Computed values

crystal, symmetry, theory, density ρ [g/cm^3], ⟨dNN⟩ [angstrom], unit-cell edge length a [angstrom], b-axis lattice constant [angstrom], c lattice constant [angstrom], cell angle beta (conventional cell) [deg]
ordered Mg0.5Cd0.5Te0.75S0.25, Cm, r2SCAN, 4.532, 2.645, 14.80, 4.493, 7.710, 100.4